First-principles data

| crystal | system | theory | remark | ⁶⁷Zn NQCC (C_Q) [MHz] | quadrupole asymmetry parameter η |
|---|---|---|---|---|---|
| amorphous Ga-Zn oxide (Ga:Zn = 1:2) | Zn atom (with a share of the trapped electrons; neighbours O at 1.96, 1.99 and 2.07 Å; nearest metal Ga at 2.55 Å; 1.65 Å from the defect) at an O vacancy (charge 0; the missing O was bonded to 1 Ga and 3 Zn; nearest metals Ga at 1.4 Å, Zn at 1.6 Å, Zn at 2.2 Å, Zn at 2.3 Å and Zn at 3.2 Å) | LAK on r²SCAN geometries | such values missed their lab check; a learned potential made the glass | 9.7 | 0.53 |